Task: estimate the r2SCAN on r2SCAN+rVV10 geometries result for Fe in place of Ti at the head-to-tail 90° domain wall on (101) in tetragonal PbTiO3 (charge -1, defect at (0.5, 0.5, 0.5) of the non-polar parent's cell, one defect per 89 Å² of wall) (remark: not checked against measurements; a lower bound).
Answer: barrier to domain-wall motion in the defect-free reference, same wall area 0.047 eV

Task: estimate the PBEsol on r2SCAN+rVV10 geometries result for a N vacancy at the 180° domain wall on (10-10) in wurtzite AlN (zigzag inversion domain boundary IDB*, +2% biaxial strain in the basal plane, charge state +1, one defect per 93 Å² of wall area, wall kept planar as it moves) (remark: not checked against measurements).
Answer: barrier to domain-wall motion in the defect-free reference, same wall area 2.288 eV

Q: What does r2SCAN on r2SCAN+rVV10 geometries give for Sr in place of Al at the 180° domain wall on (11-20) in wurtzite AlN (the armchair inversion boundary, charge -1, one defect per 107 Å² of wall, wall moving held flat) (remark: not checked against measurements)?
A: The barrier to domain-wall motion in the defect-free reference, same wall area is 2.048 eV.

Q: What does PBEsol on r2SCAN+rVV10 geometries give for 180° domain wall on (010) in ferroelectric orthorhombic Pca2_1 HfO2 with Gd substituted for Hf at the wall (DW type: locally Pbca with tetragonal pattern inverted and no polar-layer offset, charge: -1, defect position in nonpolar parent cell: (0, 0, 0), DW area per defect: 53 Å², DW motion: O through the cation plane) (remark: not checked against measurements)?
A: The barrier to domain-wall motion in the defect-free reference, same wall area is 0.806 eV.

Task: estimate the PBEsol on r2SCAN+rVV10 geometries result for Ta in place of Hf at the 180° domain wall on (010) in polar orthorhombic (Pca21) HfO2 (with the tetragonal pattern reversed and the polar layers in register, which is locally Pbca, charge +1, defect at (0, 0, 0) of the non-polar parent's cell, one defect per 53 Å² of wall, wall moving with oxygen crossing the cation plane) (remark: not checked against measurements).
Answer: barrier to domain-wall motion in the defect-free reference, same wall area 0.806 eV

Q: What does HSE06 on r2SCAN+rVV10 geometries give for 180° domain wall on (010) in ferroelectric orthorhombic Pca2_1 HfO2 with N substituted for O at the wall (Pbca-type wall (tetragonal X2⁻ mode changes sign, polar layers in register), net charge -1, defect at fractional position (0.25, 0.25, 0.25) of the nonpolar parent, O site with CN = 4, wall area 53 Å² per defect, wall migration by the shift-across path (O crosses the cation plane)) (remark: not checked against measurements)?
A: The barrier to domain-wall motion in the defect-free reference, same wall area is 0.930 eV.

Task: estimate the r2SCAN+rVV10 result for 180° domain wall on (010) in ferroelectric orthorhombic Pca2_1 Hf0.5Zr0.5O2 with N substituted for O at the wall (sign change of the tetragonal order parameter at a locally Pbca wall, polar sheets in register, layer-by-layer cation order along c, charge -1 defect at (x, y, z) = (0.25, 0.25, 0.25) of the nonpolar parent cell, 4-fold O site, one every 53 Å² of wall, O crosses the metal plane during wall migration) (remark: not checked against measurements).
Answer: barrier to domain-wall motion in the defect-free reference, same wall area 0.743 eV

Task: estimate the PBEsol on r2SCAN+rVV10 geometries result for 180° domain wall on (010) in ferroelectric orthorhombic Pca2_1 Hf0.5Zr0.5O2 with In substituted for Hf at the wall (for a defect in the -1 charge state at (0, 0, 0) of the nonpolar parent cell, one per 53 Å² of wall, cation layers alternating along c, tetragonal distortion inverted, polar layers in registry, Pbca-like wall advancing as O moves through the cation plane) (remark: not checked against measurements).
Answer: barrier to domain-wall motion in the defect-free reference, same wall area 0.729 eV

Q: What does HSE06 on r2SCAN+rVV10 geometries give for Si in place of Zr at the 180° domain wall on (100) in polar orthorhombic (Pca21) ZrO2 (with the tetragonal pattern kept and the polar layers in register, charge 0, defect at (0, 0, 0) of the non-polar parent's cell, one defect per 51 Å² of wall, wall moving with oxygen staying in its cation tetrahedron) (remark: not checked against measurements; depends on the cell's width)?
A: The barrier to domain-wall motion in the defect-free reference, same wall area is 0.210 eV.

Task: estimate the LDA on r2SCAN+rVV10 geometries result for Mg in place of Hf at the 180° domain wall on (010) in polar orthorhombic (Pca21) HfO2 (with the tetragonal pattern reversed and the polar layers in register, which is locally Pbca, charge -2, defect at (0, 0, 0) of the non-polar parent's cell, one defect per 53 Å² of wall, wall moving with oxygen crossing the cation plane) (remark: not checked against measurements).
Answer: barrier to domain-wall motion in the defect-free reference, same wall area 0.840 eV

Q: What does PBEsol on r2SCAN+rVV10 geometries give for a proton bound to O at the head-to-tail 90° domain wall on (101) in tetragonal PbTiO3 (defect charge +1, position (0.5, 0, 0.5) in the cell of the nonpolar reference structure, wall area per defect 89 Å²) (remark: not checked against measurements; a lower bound)?
A: The barrier to domain-wall motion in the defect-free reference, same wall area is 0.047 eV.

Q: What does LDA on r2SCAN+rVV10 geometries give for a positively charged hydrogen interstitial bound to N at the 180° domain wall on the (10-10) plane of wurtzite AlN (IDB* zigzag wall, q = +1, 93 Å² of wall per defect, wall kept planar as it moves) (remark: not checked against measurements)?
A: The barrier to domain-wall motion in the defect-free reference, same wall area is 2.976 eV.

Q: What does PBEsol on r2SCAN+rVV10 geometries give for Y in place of Hf at the 180° domain wall on (100) in polar orthorhombic (Pca21) HfO2 (with the tetragonal pattern reversed and the polar layers in register, charge -1, defect at (0, 0, 0) of the non-polar parent's cell, one defect per 51 Å² of wall, wall moving with oxygen crossing the cation plane) (remark: not checked against measurements)?
A: The barrier to domain-wall motion in the defect-free reference, same wall area is 0.103 eV.

Q: What does HSE06 on r2SCAN+rVV10 geometries give for zinc substituting for gallium at the 180-degree domain wall on (10-10) in wurtzite GaN (IDB* zigzag wall, q = -1, 99 Å² of wall per defect, wall kept planar as it moves) (remark: not checked against measurements)?
A: The barrier to domain-wall motion in the defect-free reference, same wall area is 3.425 eV.

Q: What does HSE06 on r2SCAN+rVV10 geometries give for an interstitial proton attached to O at the 180° domain wall lying in the (100) plane of the polar o-phase (Pca2₁) of Hf0.5Zr0.5O2 (same sign of tetragonal distortion in both domains, no polar-layer offset, cations layered along [001], defect of charge +1 at fractional coordinates (0.25, 0.75, 0.25) of the paraelectric parent, 3-coordinated oxygen site, wall area 51 Å² per defect, oxygen stays within its cation tetrahedron as the wall moves) (remark: not checked against measurements; depends on the cell's width)?
A: The barrier to domain-wall motion in the defect-free reference, same wall area is 0.297 eV.

Task: estimate the r2SCAN on r2SCAN+rVV10 geometries result for 180° domain wall on (100) in ferroelectric orthorhombic Pca2_1 HfO2 with La substituted for Hf at the wall (wall without tetragonal-mode reversal or polar-layer shift, moving with O kept inside its cation tetrahedron, one q = -1 defect per 51 Å² of wall, located at (0.5, 0, 0.5) in the non-polar parent cell) (remark: not checked against measurements; depends on the cell's width).
Answer: barrier to domain-wall motion in the defect-free reference, same wall area 0.321 eV

Task: estimate the HSE06 on r2SCAN+rVV10 geometries result for 180° domain wall on (010) in ferroelectric orthorhombic Pca2_1 Hf0.5Zr0.5O2 with Be substituted for Hf at the wall (for a defect in the -2 charge state at (0, 0, 0) of the nonpolar parent cell, one per 53 Å² of wall, cation layers alternating along c, tetragonal distortion inverted, polar layers in registry, Pbca-like wall advancing as O moves through the cation plane) (remark: not checked against measurements).
Answer: barrier to domain-wall motion in the defect-free reference, same wall area 0.849 eV

Task: estimate the PBEsol on r2SCAN+rVV10 geometries result for Y_Al–O_N pair at the 180° (10-10) domain wall in wurtzite AlN (zigzag inversion domain boundary (IDB*), charge state q = +1, defect at fractional coordinates (0.333, 0.667, 0) and (0.333, 0.667, -0.5) of the non-polar parent cell, one defect per 93 Å² of wall, planar wall motion) (remark: not checked against measurements).
Answer: barrier to domain-wall motion in the defect-free reference, same wall area 2.868 eV

Q: What does HSE06 on r2SCAN+rVV10 geometries give for 180° domain wall on (010) in ferroelectric orthorhombic Pca2_1 Hf0.5Zr0.5O2 with Mg substituted for Hf at the wall (for a defect in the -2 charge state at (0, 0, 0) of the nonpolar parent cell, one per 53 Å² of wall, cation layers alternating along c, tetragonal distortion inverted, polar layers in registry, Pbca-like wall advancing as O moves through the cation plane) (remark: not checked against measurements)?
A: The barrier to domain-wall motion in the defect-free reference, same wall area is 0.849 eV.

Q: What does r2SCAN on r2SCAN+rVV10 geometries give for 180° domain wall on (010) in ferroelectric orthorhombic Pca2_1 Hf0.5Zr0.5O2 with F substituted for O at the wall (sign change of the tetragonal order parameter at a locally Pbca wall, polar sheets in register, layer-by-layer cation order along c, charge +1 defect at (x, y, z) = (0.25, 0.25, 0.25) of the nonpolar parent cell, 4-fold O site, one every 53 Å² of wall, O crosses the metal plane during wall migration) (remark: not checked against measurements)?
A: The barrier to domain-wall motion in the defect-free reference, same wall area is 0.774 eV.

Task: estimate the r2SCAN on r2SCAN+rVV10 geometries result for substitutional Y on the Hf site with a paired O vacancy at the 180° domain boundary on the (110) plane in polar Pca2₁ Hf0.5Zr0.5O2 (with the tetragonal pattern reversed and the polar layers in register, cations ordered in planes that alternate along c, charge +1, defect at (0, 0, 0) and (0.25, -0.25, -0.25) of the non-polar parent's cell, 3-fold O site, one defect per 74 Å² of wall, wall moving with oxygen crossing the cation plane) (remark: not checked against measurements; depends on the cell's width).
Answer: barrier to domain-wall motion in the defect-free reference, same wall area 0.262 eV

Q: What does PBEsol on r2SCAN+rVV10 geometries give for 180° domain wall on (010) in ferroelectric orthorhombic Pca2_1 HfO2 with H substituted for O at the wall (same tetragonal distortion in both domains, no polar-layer offset, q = +1, defect at nonpolar parent coordinates (0.25, 0.75, 0.25), 3-coordinate O site, 53 Å² of DW per defect, DW motion without O leaving its cation tetrahedron) (remark: not checked against measurements)?
A: The barrier to domain-wall motion in the defect-free reference, same wall area is 0.234 eV.

Task: estimate the HSE06 on r2SCAN+rVV10 geometries result for substitutional Al on the Hf site with a paired O vacancy at the 180° domain boundary on the (100) plane in polar Pca2₁ HfO2 (with the tetragonal pattern reversed and the polar layers in register, charge +1, defect at (0, 0, 0) and (0.25, -0.25, 0.25) of the non-polar parent's cell, 3-fold O site, one defect per 51 Å² of wall, wall moving with oxygen crossing the cation plane) (remark: not checked against measurements).
Answer: barrier to domain-wall motion in the defect-free reference, same wall area 0.097 eV

Q: What does r2SCAN on r2SCAN+rVV10 geometries give for Hf in place of Al at the 180° domain wall on (21-30) in wurtzite AlN (an IDB* with a kink every 2½ cells, whose step moves those kinks, at +2% biaxial strain across the polar axis, charge +1, one defect per 82 Å² of wall) (remark: not checked against measurements)?
A: The barrier to domain-wall motion in the defect-free reference, same wall area is 0.843 eV.